Calculated properties

According to DFT (PBEsol), Cu$_{3}$S$_{2}$Te$_{2}$V (Cmm2, #35) has an aggregate shear-wave velocity V$_{S}$ of 2.149 km s⁻¹ and a Debye temperature from elastic wave velocities of 255.7 K.
According to DFT (PBEsol), CdMgSe$_{5}$Zn$_{3}$ (Imm2, #44) has an aggregate shear-wave velocity V$_{S}$ of 2.084 km s⁻¹ and a Debye temperature from elastic wave velocities of 240.7 K.
At the DFT (PBEsol) level, Li$_{2}$Pb$_{2}$Se$_{3}$ (C2/m, #12) shows an aggregate shear-wave velocity V$_{S}$ of 1.546 km s⁻¹ and a Debye temperature from elastic wave velocities of 175.3 K.
At the MACE-MPA-0 (machine-learned potential) level, AlFe$_{8}$Ga$_{2}$Zn (P-1, #2) shows an aggregate shear-wave velocity V$_{S}$ of 2.919 km s⁻¹ and a Debye temperature from elastic wave velocities of 419.8 K.
At the hybrid DFT (HSE06) level, La2Zn3Cd (P-6m2) shows an aggregate shear-wave velocity V$_{S}$ of 1.829 km s⁻¹ and a Debye temperature from elastic wave velocities of 210.1 K.
According to hybrid DFT (HSE06), Ca4PBr5 (C2/m) has an aggregate shear-wave velocity V$_{S}$ of 2.026 km s⁻¹ and a Debye temperature from elastic wave velocities of 212.4 K.
According to PET-MAD-S 1.6 (machine-learned potential), Ca$_{4}$Po$_{3}$Te (Pm-3m, #221) has an aggregate shear-wave velocity V$_{S}$ of 2.158 km s⁻¹ and a Debye temperature from elastic wave velocities of 219.4 K.
At the PET-OMat-S (machine-learned potential) level, Cd2Si2As3N (C2) shows an aggregate shear-wave velocity V$_{S}$ of 2.525 km s⁻¹ and a Debye temperature from elastic wave velocities of 304.4 K.
At the MACE-MPA-0 (machine-learned potential) level, IrPt$_{10}$Rh (I4/mmm, #139) shows an aggregate shear-wave velocity V$_{S}$ of 1.813 km s⁻¹ and a Debye temperature from elastic wave velocities of 244.8 K.
At the DFT-LDA level, P$_{2}$ScY (P4/mmm, #123) shows an aggregate shear-wave velocity V$_{S}$ of 3.996 km s⁻¹ and a Debye temperature from elastic wave velocities of 488.0 K.
At the DFT (PBEsol) level, CuIr$_{2}$Rh$_{2}$ (Cm, #8) shows an aggregate shear-wave velocity V$_{S}$ of 3.081 km s⁻¹ and a Debye temperature from elastic wave velocities of 430.9 K.
At the DFT (r2SCAN) level, CrN$_{2}$W (Pmm2, #25) shows an aggregate shear-wave velocity V$_{S}$ of 3.809 km s⁻¹ and a Debye temperature from elastic wave velocities of 604.0 K.
According to MACE-MPA-0 (machine-learned potential), NiO$_{16}$V$_{4}$Zn$_{5}$ (C2/m, #12) has an aggregate shear-wave velocity V$_{S}$ of 2.971 km s⁻¹ and a Debye temperature from elastic wave velocities of 437.9 K.
According to DFT (PBEsol), Fe$_{6}$PbSi (P4/mmm, #123) has an aggregate shear-wave velocity V$_{S}$ of 2.549 km s⁻¹ and a Debye temperature from elastic wave velocities of 371.2 K.
At the DFT (PBEsol) level, C$_{3}$Nb$_{2}$Ta (P-62c, #190) shows an aggregate shear-wave velocity V$_{S}$ of 3.073 km s⁻¹ and a Debye temperature from elastic wave velocities of 450.5 K.
At the PET-OMat-S (machine-learned potential) level, AsGe$_{5}$Ta$_{3}$ (C2, #5) shows an aggregate shear-wave velocity V$_{S}$ of 2.758 km s⁻¹ and a Debye temperature from elastic wave velocities of 358.2 K.
According to DFT (r2SCAN), Ag$_{3}$S$_{2}$TaTe$_{2}$ (C2, #5) has an aggregate shear-wave velocity V$_{S}$ of 1.214 km s⁻¹ and a Debye temperature from elastic wave velocities of 135.7 K.
According to MACE-MPA-0 (machine-learned potential), Mg$_{3}$Rh$_{4}$ZnZr$_{4}$ (I4mm, #107) has an aggregate shear-wave velocity V$_{S}$ of 2.545 km s⁻¹ and a Debye temperature from elastic wave velocities of 323.4 K.
According to PET-OMAD-S (machine-learned potential), Hg$_{2}$Mg$_{2}$SSe$_{3}$ (Pm, #6) has an aggregate shear-wave velocity V$_{S}$ of 1.537 km s⁻¹ and a Debye temperature from elastic wave velocities of 173.2 K.
According to DFT (PBEsol), AlGa$_{4}$P$_{5}$ (I-4m2, #119) has an aggregate shear-wave velocity V$_{S}$ of 3.683 km s⁻¹ and a Debye temperature from elastic wave velocities of 447.1 K.
At the DFT (PBEsol) level, Ba$_{2}$O$_{4}$V (I4/mmm, #139) shows an aggregate shear-wave velocity V$_{S}$ of 2.953 km s⁻¹ and a Debye temperature from elastic wave velocities of 403.3 K.
At the DFT (PBEsol) level, La$_{3}$Na$_{3}$S$_{3}$SeTe$_{2}$ (Cm, #8) shows an aggregate shear-wave velocity V$_{S}$ of 2.067 km s⁻¹ and a Debye temperature from elastic wave velocities of 225.5 K.
At the DFT (PBEsol) level, Fe3InSn2 (P6/mmm) (remark: not the ground state) shows an aggregate shear-wave velocity V$_{S}$ of 2.830 km s⁻¹ and a Debye temperature from elastic wave velocities of 363.3 K.
At the DFT (r2SCAN) level, Mn2Pt3 (I4/mmm) (remark: not the ground state) shows an aggregate shear-wave velocity V$_{S}$ of 2.206 km s⁻¹ and a Debye temperature from elastic wave velocities of 298.3 K.
At the MACE-MPA-0+D3(BJ) (machine-learned potential) level, La$_{8}$SSe$_{11}$ (Pm, #6) shows an aggregate shear-wave velocity V$_{S}$ of 2.270 km s⁻¹ and a Debye temperature from elastic wave velocities of 251.1 K.
At the DFT (r2SCAN) level, CuO$_{7}$P$_{2}$Zn (P1, #1) shows an aggregate shear-wave velocity V$_{S}$ of 3.393 km s⁻¹ and a Debye temperature from elastic wave velocities of 508.1 K.
At the DFT (PBEsol) level, CGe$_{7}$ (Amm2, #38) shows an aggregate shear-wave velocity V$_{S}$ of 2.944 km s⁻¹ and a Debye temperature from elastic wave velocities of 359.1 K.
At the MACE-MPA-0+D3(BJ) (machine-learned potential) level, CsPbRbS$_{4}$Th (P2/m, #10) shows an aggregate shear-wave velocity V$_{S}$ of 1.928 km s⁻¹ and a Debye temperature from elastic wave velocities of 204.1 K.
According to SevenNet-l3i5 (machine-learned potential), AsMg$_{2}$PSb$_{2}$Si$_{2}$ (C2, #5) has an aggregate shear-wave velocity V$_{S}$ of 2.238 km s⁻¹ and a Debye temperature from elastic wave velocities of 251.6 K.
At the DFT (PBEsol) level, Ba$_{2}$Li$_{2}$S$_{5}$Zr (C2/m, #12) shows an aggregate shear-wave velocity V$_{S}$ of 2.575 km s⁻¹ and a Debye temperature from elastic wave velocities of 301.6 K.
At the hybrid DFT (HSE06) level, HfInZr (P6$_{3}$/mmc, #194) shows an aggregate shear-wave velocity V$_{S}$ of 2.361 km s⁻¹ and a Debye temperature from elastic wave velocities of 279.7 K.
According to DFT (PBEsol), NbRu$_{2}$Ta$_{3}$ (Amm2, #38) has an aggregate shear-wave velocity V$_{S}$ of 2.499 km s⁻¹ and a Debye temperature from elastic wave velocities of 330.7 K.